Crystal; Space group; Method; Calculated smallest direct gap [eV]
NbAg3O4; I-42m; M06-2X; 5.038